{"compound": "triclinic Fe7Ti3O15", "space_group": "P-1, No. 2", "method": "r2SCAN+U", "bulk modulus [GPa]": 195}
{"compound": "beta-W", "method": "r2SCAN", "bulk modulus [GPa]": 316, "observed": "W (Im-3m): bulk modulus 323.2 GPa (298 K, isothermal)"}